We ran HSE on Ir on Hf's site in 1T-HfS2 [P-3m1] and found that its zero-phonon line for electron capture in charge state 0 is 1.68 eV, its Franck-Condon shift dFC for capture of an electron by a center of charge 0 is 0.32 eV, its average phonon energy for electron capture in charge state 0 is 32 meV, its lower-bound estimate of the Huang–Rhys parameter S for electron trapping in charge state 0 is 10.0, its classical activation energy for non-radiative electron capture by a centre of charge 0 is 1.47 eV and its free-to-bound emission peak (radiative electron capture, initial q = 0) is 1.36 eV. When Re substituting for Sc (Re(Sc)) in cubic scandium oxide [Ia-3, no. 206] (on the 8a site with 6 O neighbours at a mean 2.12 Å) is calculated with DD-RSH-CAM, the zero-phonon line for electron capture in charge state +2 is 4.51 eV, the Franck-Condon shift dFC for capture of an electron by a center of charge +2 is 1.12 eV, the average phonon energy for electron capture in charge state +2 is 87 meV, the lower-bound estimate of the Huang–Rhys parameter S for electron trapping in charge state +2 is 12.9, the classical activation energy for non-radiative electron capture by a centre of charge +2 is 2.55 eV and the free-to-bound emission peak (radiative electron capture, initial q = +2) is 3.38 eV.